DFT results

Within r²SCAN+rVV10, α-GaGeTe is found to have a density of states effective mass for electrons of 0.86 m_0, a Nc at 300 K of 2e+19 cm^-3, an energy difference between the first and second conduction bands of 0.59 eV, an effective hole mass of 0.23 m_0, a mh* (DOS) of 0.36 m_0 and a Nv at 300 K of 5.4e+18 cm^-3.